Computed values

r²SCAN gives GaRuO4 (Cmmm) a volume of 10.4 Å³/atom.
r2SCAN+rVV10 gives Ba1 Pt2 Ra7 Te2 (P3m1, #156) a calculated band gap of 0.00 eV.
r²SCAN gives the (210) surface of Sn13O24 (P42/m) (remark: may be polar) a surface energy of 1.31 J/m2.
r²SCAN gives Ge3 Mo3 Nb2 (I4/m, #87) a density of 9.17 g/cm³, an energy above competing phases of 6 meV/atom, a cohesive energy of 5.49 eV/atom and a states at Fermi level of 0.51 per eV per atom.